Computed values

At the r2SCAN meta-GGA level, Pd8InB (R-3) shows a formation enthalpy of -0.33 eV per atom.
At the HSE06 hybrid DFT level, Zn2(NH2)F3 (Amm2) shows a calculated VBM–CBM gap of 3.64 eV.